First-principles data

Within rev-vdW-DF2, the band of the symmetric C-H stretch of CH3 bonded to O (one mode per cell) at the reacting site after the step O-H* + SiMe3(OMe) → O-SiMe2(OMe)* + CH4 on α-cristobalite SiO2(101) surface with 4.9 single silanol groups per nm² (supercell cross-section 1.6 nm²) (remark: the product may have lower forms) is found to have a mean internuclear distance r of the bonds taking part in the stretch of 1.102 angstrom.